Calculated properties

formula  symmetry  case  theory  result
zirconium lead silicide Zr5Pb3Si  P6_3/mcm  r2SCAN-relaxed structure  DFT-HSE06  ballistic conductance per unit area across the (0001) plane 0.393 ×10¹⁵ S/m²; ballistic conductance per unit area across the (10-10) plane 0.263 ×10¹⁵ S/m²; ballistic conductance per unit area across the (11-20) plane 0.269 ×10¹⁵ S/m²; ballistic conductance per unit area across the (10-11) plane 0.368 ×10¹⁵ S/m²
reaction Al(Me-amd)* → Al* + Me-amd* on Ru(10-11)  -  Me-amd: N,N'-dimethylacetamidinate  RPBE//rev-vdW-DF2  forward barrier Ea,fwd, referenced to the adsorbed reactant 0.55 eV